Computed values

[HSE06] SbSc₂Se (space group R3̄m), under biaxial strain of -3.6% in the (112̄0) plane: atomic volume = 21.6 Å^3/atom
[r2SCAN] CoNi₄ (space group I4/m): net magnetization = 0.96 μB/atom
[r2SCAN] Pd3Al (space group Fm-3m): density of states N(E) averaged over approximately EF ± 0.2 eV = 0.362 states/eV per atom, mean Fermi velocity ⟨vF⟩ = 6.671 10⁵ m/s, E − E(Pm3̄m) = 21.69 meV/atom
[TPSS] ReV (space group P2₁/m), [010]–[100] shear strain: +4.5%: density of states N(E) averaged over approximately EF ± 0.2 eV = 0.597 states/eV per atom, mean Fermi velocity ⟨vF⟩ = 5.205 10⁵ m/s
[HSE06] CsNa2AsSe4 (space group I-42m): heat of formation = -0.85 eV/atom
[r2SCAN+rVV10] ordered SnZn₀.₅Cd₀.₅Te₂ (space group P3m1), under biaxial strain of -1% in the (0001) plane: εzz (z normal to the (0001) plane) = 0.552 %
[HSE06] BiCa₄N₂SbZn₂ (space group P4/mmm): density of states N(E) averaged over approximately EF ± 0.2 eV = 0.066 states/eV per atom
[vdW-DF3-opt1] δ-oxovanadium(V) phosphate, uniaxial strain ε = +2% along [001] (remark: doubtful): hole eff. mass (directional harmonic avg.) = 7.024 m_0
[r2SCAN] ordered Ag₂Sn₀.₅Si₀.₅STe₂ (space group Cm), +3.6% strain along the [010] axis, no transverse cell relaxation: energy relative to the unstrained structure = 5.997 meV/atom, σ_uniaxial (tensile > 0) = 1.847 GPa
[HSE06] rubidium ferrate(VI) (space group Cmcm), collinear AFM, moments changing sign from one (001) plane to the next: calculated E_gap = 3.38 eV
[PBEsol] Fe3CoSi4 (space group R3): polycrystalline transverse sound velocity = 4.470 km s⁻¹, elastic-constant Debye temperature TD = 671.5 K
[HSE06] AgB₂CuSe₄ (space group I4̄), under biaxial strain of +1.5% in the (001) plane: cell parameter a = 5.624 Å, cell length c = 9.232 Å, crystallographic density Dx = 5.788 g cm⁻³, average nearest-neighbor distance = 2.199 Å, minimum distance from Cu to its nearest neighbors = 2.506 Å, maximum first-shell bond length around copper = 2.506 Å